isolated Al adatom on H-terminated Si(100)-(2×1) (one H per dimer atom); transition-state theory on PBEsol with r²SCAN+rVV10's prefactor (remark: the same calculation in r2SCAN+rVV10 missed its lab check on barriers); rate per path of hopping in the easiest direction (25 °C) 5.7e+10 s⁻¹; rate per path of hopping in the easiest direction (100 °C) 1.2e+11 s⁻¹